- YPt2Pd [Cmmm]: PET-OMat-S (machine-learned potential) volume per atom 17.5 Å³/atom
- Cu7Si [Fm-3m]: hybrid DFT (HSE06) volume per atom 11.9 Å³/atom
- Li2CuP [F-43m]: TASK orientationally averaged effective hole mass (harmonic average) 0.278 m0
- D022 vanadium trialuminide: TM density of states within about 0.2 eV of the Fermi energy 0.234 states/eV per atom, mean magnitude of the group velocity on the Fermi surface 1.997 10⁵ m/s
- AgAlSiS4 [I-4], +1% biaxial strain in the (001) plane: M06-HF calculated bandgap energy 9.03 eV
- MgRhCu2 [I-4m2]: PET-OMAD-S (machine-learned potential) volume per atom 13.1 Å³/atom
- Sn4Si3C [P3m1], +1.5% biaxial strain parallel to (0001): MACE-MPA-0 (machine-learned potential) strain energy 3.974 meV per atom, average in-plane stress (σ_xx + σ_yy)/2 (tensile > 0) 1.692 GPa
- ordered GeS0.2Se0.6Te0.2 [R3m]: DFT-PBEsol (remark: without LO-TO splitting) top zone-centre optical mode 234 cm^-1
- Mg2HgZnS4 [P3m1], at 2 GPa: hybrid DFT (HSE06) volume per atom 22.1 Å³/atom
- Hf4RuAl [I422]: DFT (r2SCAN) volume per atom 19.6 Å³/atom
- ordered ZnSe0.75Te0.25 [Cm]: N12 volume per atom 23.9 Å³/atom
- Sr2Ag2AsPO8 [Amm2], +1% strain applied along the [010] axis: DFT (r2SCAN) lowest optical phonon frequency at Γ (imaginary shown as negative) 33.82 cm^-1, orientationally averaged electronic relative permittivity ε_r,∞ 3.285, directionally averaged long-wavelength refractive index 1.813
- Ag2CuVTe4 [P-42m]: DFT-PBEsol (remark: doubtful) effective mass of electrons 1.58 m0
- Al2CS [P-4m2]: DFT-PBEsol elastic Debye temperature θ_D 665.6 K
- alpha-oxygen [C2/m], at p = 1.5 GPa: rVV10 (remark: without LO-TO splitting) top zone-centre optical mode 1500 cm^-1
- Gd3CuO6 [P-1]: DFT-PBEsol lattice constant a 3.663 angstrom, unit-cell parameter b 5.423 angstrom, lattice parameter c 6.773 angstrom, density 7.992 g cm⁻³, mean nearest-neighbour distance 2.043 angstrom